formula, space group, system, theory, remark, result
In3Al4P7, R3m, uniaxial [1-100] strain of +3.6%, PBEsol+D3(BJ), -, "strain energy 9.370 meV/atom; σ (uniaxial, tension positive) 3.810 GPa"
K2CaCdSb2, P-4m2, -1.2% uniaxial strain along [100], r²SCAN, -, "strain energy 0.689 meV/atom; σ (uniaxial, tension positive) -0.531 GPa"
Ga2Sb, P6_3/mmc, uniaxial [0001] strain of +2.4%, r²SCAN, doubtful, strain energy 2.450 meV/atom
Al3NP2, P-4m2, uniaxial [001] strain of +1.5%, r²SCAN, -, "strain energy 1.031 meV/atom; σ (uniaxial, tension positive) 1.428 GPa"
W2Co3Al, Cmmm, (001) plane strained biaxially by -2.4%, EAM (force field), doubtful: it relaxed to a cell whose proportions differ from the given one's by over 8%, strain energy 7.834 meV/atom; average in-plane stress (σ_xx + σ_yy)/2 (tensile > 0) -3.785 GPa
MgWRh2, P4/mmm, (100) plane strained biaxially by +1.5%, PET-OMAD-S (machine-learned potential), -, strain energy 6.751 meV/atom; average in-plane stress (σ_xx + σ_yy)/2 (tensile > 0) 4.677 GPa
Li2LaAlO4, I-42m, (110) plane strained biaxially by +0.8%, optB88-vdW, -, strain energy 0.783 meV/atom; average in-plane stress (σ_xx + σ_yy)/2 (tensile > 0) 1.333 GPa
TiMnRhGe, F-43m, (001) plane strained biaxially by -0.8%, DFT-LDA, -, strain energy 2.198 meV/atom; average in-plane stress (σ_xx + σ_yy)/2 (tensile > 0) -3.511 GPa
GaAl3N4, Amm2, uniaxial [100] strain of +1%, r²SCAN-L, -, "strain energy 1.039 meV/atom; σ (uniaxial, tension positive) 3.135 GPa"
IrIn6, P4/mmm, "-3% biaxial strain parallel to (001), zero out-of-plane strain", GGA-PBEsol, doubtful: two programs disagree under PBEsol, strain energy 20.37 meV/atom
Ga5PAs3Sb, R3m, uniaxial [11-20] strain of +1.5%, GGA-PBEsol, -, "strain energy 1.330 meV/atom; σ (uniaxial, tension positive) 1.382 GPa"
InGaSSe, R3m, (0001) plane strained biaxially by -1%, PET-OMat-S+D3(BJ) (machine-learned potential), -, strain energy 1.503 meV/atom; average in-plane stress (σ_xx + σ_yy)/2 (tensile > 0) -1.007 GPa
Hg3ZnS2Te2, Pmm2, +2.4% biaxial strain in the (001) plane, r²SCAN+D3(BJ), -, strain energy 4.403 meV/atom; average in-plane stress (σ_xx + σ_yy)/2 (tensile > 0) 1.025 GPa
Zr3N4, R-3m, +0.8% biaxial strain in the (0001) plane, GGA-PBEsol, -, strain energy 2.109 meV/atom; average in-plane stress (σ_xx + σ_yy)/2 (tensile > 0) 3.546 GPa
YAlO3, Pnma, -1.6% biaxial strain in the (001) plane, r²SCAN, -, strain energy 6.323 meV/atom; average in-plane stress (σ_xx + σ_yy)/2 (tensile > 0) -6.360 GPa
Ti2Pt2GeSi, P-4m2, (001) plane strained biaxially by +1.2%, r²SCAN, -, strain energy 3.153 meV/atom; average in-plane stress (σ_xx + σ_yy)/2 (tensile > 0) 2.522 GPa
InAl5As3P3, P3m1, "-3% biaxial strain parallel to (0001), zero out-of-plane strain", GGA-PBEsol, -, strain energy 24.82 meV/atom; average in-plane stress (σ_xx + σ_yy)/2 (tensile > 0) -6.293 GPa
Rb2CdF4, I4/mmm, +1.6% biaxial strain in the (001) plane, r²SCAN+D3(BJ)-ATM, -, strain energy 2.614 meV/atom; average in-plane stress (σ_xx + σ_yy)/2 (tensile > 0) 1.312 GPa
GaTaO4, Cmmm, uniaxial [100] strain of +1%, GGA-PBEsol, -, "strain energy 1.669 meV/atom; σ (uniaxial, tension positive) 5.275 GPa"
Pd4S, P-421c, -1% uniaxial strain along [110], SevenNet-l3i5 (machine-learned potential), -, "strain energy 0.446 meV/atom; σ (uniaxial, tension positive) -0.925 GPa"
SnPbGe3Si3, Pm, +1.6% biaxial strain in the (001) plane, GAM, -, strain energy 4.683 meV/atom; average in-plane stress (σ_xx + σ_yy)/2 (tensile > 0) 1.871 GPa
ceria (CeO2), -, "+2% biaxial strain parallel to (001), zero out-of-plane strain", LAK, -, strain energy 13.23 meV/atom; average in-plane stress (σ_xx + σ_yy)/2 (tensile > 0) 8.177 GPa
Ta2O5, Cmmm, +4.5% shear strain between [001] and [100], r²SCAN, -, strain energy 5.893 meV/atom; shear stress component 3.046 GPa
La6Cu3Ni, Amm2, uniaxial [010] strain of +0.5%, r²SCAN, -, "strain energy 0.087 meV/atom; σ (uniaxial, tension positive) 0.229 GPa"